First-principles data

crystal  system  method  remark  result
initially bare rutile TiO2(110), after replacing 3.5 O per nm² by S  1.15 nm² cell  r2SCAN+rVV10  from a provisional projection; sensitive to the slab's thickness  average Ti-O back-bond ICOHP before surface modification (bonds that stay intact, surface Ti that receives 1 added S) -4.25 eV; ICOHP_avg,after of retained Ti–O back bonds for surface Ti coordinated by 1 added S -4.52 eV
initially clean rutile GeO2(110) with 5.6 O atoms per nm² each replaced by 2 Cl atoms  cell area 1.07 nm²  r2SCAN+rVV10  a rebuilt layer, which a real surface needn't reach; from a provisional projection; sensitive to the slab's thickness  average Ge-O back-bond ICOHP before surface modification (bonds that stay intact, surface Ge that receives 1 added Cl) -4.57 eV; ICOHP_avg,after of retained Ge–O back bonds for surface Ge coordinated by 1 added Cl -7.71 eV
reconstructed SrO-terminated tetragonal SrTiO3(001) after hydroxylation, with bridging OH on two Sr and lattice OH, carrying 5.0 adsorbed HCl per nm²  cell area 1.21 nm²  r2SCAN+rVV10  a rebuilt layer, which a real surface needn't reach; from a provisional projection  average ICOHP of the intact Sr–O back bonds before surface modification (lifted surface Sr bonded to 3 added Cl) -1.04 eV; mean ICOHP per surviving Sr–O back bond on the modified surface (lifted surface Sr bonded to 3 of the added Cl atoms) -0.92 eV
restructured clean m-ZrO2(001) after adsorption of 8.4 HBr molecules per nm²  cell area 1.07 nm²  r2SCAN+rVV10  a rebuilt layer, which a real surface needn't reach; from a provisional projection  average Zr-O back-bond ICOHP before surface modification (bonds that stay intact, surface Zr that receives 1 added Br) -4.57 eV; ICOHP_avg,after of retained Zr–O back bonds for surface Zr coordinated by 1 added Br -4.14 eV
(010) surface of α-MoO3 with 7.0 HF per nm² adsorbed on the clean surface  cell area 1.29 nm²  r2SCAN+rVV10  a rebuilt layer, which a real surface needn't reach; from a provisional projection; the slab may be too thin  average Mo-O back-bond ICOHP before surface modification (bonds that stay intact, surface Mo that receives 1 added F) -5.70 eV; ICOHP_avg,after of retained Mo–O back bonds for surface Mo coordinated by 1 added F -5.90 eV
HBr/hexagonal La2O3(0001) at 5.8 HBr nm⁻², from the clean surface  cell area 1.20 nm²  r2SCAN+rVV10  a rebuilt layer, which a real surface needn't reach; from a provisional projection  average La-O back-bond ICOHP before surface modification (bonds that stay intact, surface La that receives 2 added Br) -3.37 eV; ICOHP_avg,after of retained La–O back bonds for surface La coordinated by 2 added Br -2.94 eV
initially bare amorphous InGaZnO4, after adsorbing 3.4 HF per nm²  1.16 nm² cell  r2SCAN+rVV10  a rebuilt layer, which a real surface needn't reach; from a provisional projection; one patch of a glass that a learned potential made  average Zn-O back-bond ICOHP before surface modification (bonds that stay intact, surface Zn that receives 1 added F) -2.02 eV; ICOHP_avg,after of retained Zn–O back bonds for surface Zn coordinated by 1 added F -1.83 eV
reconstructed SiO2 (α-cristobalite) (101) with NH2, after adsorbing 3.7 HF per nm²  cell area 1.63 nm²  r2SCAN+rVV10  from a provisional projection; the surface is metastable, as it has a lower form  average Si-O back-bond ICOHP before surface modification (bonds that stay intact, surface Si that receives 1 added F) -8.88 eV; ICOHP_avg,after of retained Si–O back bonds for surface Si coordinated by 1 added F -9.21 eV
initially bare monoclinic WO3(001), after adsorbing 3.7 HBr per nm²  1.08 nm² cell  r2SCAN+rVV10  from a provisional projection  average W-O back-bond ICOHP before surface modification (bonds that stay intact, surface W that receives 1 added Br) -7.78 eV; ICOHP_avg,after of retained W–O back bonds for surface W coordinated by 1 added Br -7.25 eV